Simulation summary

At the DD-PBE0 on HSE06 geometries level, a N<sub>i</sub> center in α-aluminum oxide (R-3c, rhombohedral) (charge 0, spin 1/2, about C1 symmetry, nucleus: O with 4 Al at 1.86 to 1.99 Å, 2.52 Å from the atom with the most spin) shows an isotropic ¹⁷O hyperfine coupling a of -4.71 MHz, an axial ¹⁷O hyperfine coupling b (A∥ = a + 2b) of -1.82 MHz, a quadrupole coupling eQVzz/h of ¹⁷O of 2.19 MHz and a net spin on the atom (in its Voronoi cell) of 0.009 electrons. According to r2SCAN on HSE06 geometries, vanadium (V, which isn't a vacancy) on Si's site in α-quartz SiO2 (P3221) (charge 0, spin 1/2, about C2 symmetry, nucleus: O with 1 Si at 1.61 Å and 1 V at 1.77 Å, 1.77 Å from the atom with the most spin, mean of 2 alike) (remark: in a test radical the isotropic part was over 25% off the all-electron value) has an isotropic ¹⁷O hyperfine coupling a of 1.94 MHz and an axial ¹⁷O hyperfine coupling b (A∥ = a + 2b) of -6.28 MHz. According to DD-PBE0 on HSE06 geometries, Fe on Hf's site in monoclinic HfO2 (P21/c) (charge 0, spin 2, about C1 symmetry, nucleus: O with 3 Hf at 2.09 to 2.19 Å and 1 Fe at 2.26 Å, 2.26 Å from the atom with the most spin) (remark: the ground state is unsure) has an isotropic ¹⁷O hyperfine coupling a of -10.7 MHz, an axial ¹⁷O hyperfine coupling b (A∥ = a + 2b) of -3.07 MHz, a quadrupole coupling eQVzz/h of ¹⁷O of -1.29 MHz and a net spin on the atom (in its Voronoi cell) of 0.063 electrons. At the DD-PBE0 on HSE06 geometries level, Si on Ga's site next to a vacancy of Ga in InGaZnO4 (P2/m) (Ga and Zn ordered in rows, charge -1, spin 1/2, about C1 symmetry, nucleus: O with 3 In at 2.09 to 2.11 Å, 3.17 Å from the atom with the most spin) (remark: this charge is never the stable one) shows an isotropic ¹⁷O hyperfine coupling a of -5.01 MHz, an axial ¹⁷O hyperfine coupling b (A∥ = a + 2b) of -4.06 MHz, a quadrupole coupling eQVzz/h of ¹⁷O of 3.21 MHz and a net spin on the atom (in its Voronoi cell) of 0.022 electrons. At the DD-PBE0 on HSE06 geometries level, the Si<sub>Zn</sub>-v<sub>Zn</sub> associate in zinc(II) oxide (charge +1, spin 1/2, about C1 symmetry, nucleus: O with 4 Zn at 1.97 to 1.98 Å, 3.01 Å from the atom with the most spin) shows an isotropic ¹⁷O hyperfine coupling a of -3.52 MHz, an axial ¹⁷O hyperfine coupling b (A∥ = a + 2b) of -5.36 MHz, a quadrupole coupling eQVzz/h of ¹⁷O of -0.51 MHz and a net spin on the atom (in its Voronoi cell) of 0.029 electrons. At the DD-PBE0 on HSE06 geometries level, a N<sub>O</sub> center in monoclinic zirconium dioxide (P2<sub>1</sub>/c, monoclinic) (charge 0, spin 1/2, on the O site with 3 Zr at a mean 2.09 Å, about C1 symmetry, nucleus: O with 3 Zr at 2.04 to 2.17 Å, 2.79 Å from the atom with the most spin) (remark: this charge is never the stable one) shows an isotropic ¹⁷O hyperfine coupling a of -11.1 MHz, an axial ¹⁷O hyperfine coupling b (A∥ = a + 2b) of -5.88 MHz and a net spin on the atom (in its Voronoi cell) of 0.035 electrons. At the r2SCAN on HSE06 geometries level, a Cu<sub>Ga</sub> center in β-gallium(III) oxide (charge -1, spin 1/2, on the Ga site with 6 O at a mean 2.00 Å, about C1 symmetry, nucleus: O with 3 Ga at 1.83 to 2.01 Å and 1 Cu at 2.25 Å, 2.25 Å from the atom with the most spin) (remark: in a test radical the isotropic part was over 25% off the all-electron value) shows an isotropic ¹⁷O hyperfine coupling a of -5.80 MHz and an axial ¹⁷O hyperfine coupling b (A∥ = a + 2b) of -3.44 MHz. According to HSE06, the Al<sub>Ti</sub>-v<sub>O</sub> associate in anatase titania (I4<sub>1</sub>/amd, tetragonal) (charge +2, spin 1/2, about C1 symmetry, nucleus: O with 3 Ti at 1.93 to 2.00 Å, 2.71 Å from the atom with the most spin) (remark: the defect's images may have set the spin's place) has an isotropic ¹⁷O hyperfine coupling a of -8.45 MHz, an axial ¹⁷O hyperfine coupling b (A∥ = a + 2b) of -6.32 MHz, a quadrupole coupling eQVzz/h of ¹⁷O of -1.16 MHz, a field-gradient asymmetry η of 0.80, a net spin on the atom (in its Voronoi cell) of 0.035 electrons and a net s spin on the atom (in its PAW sphere) of 0.001 electrons.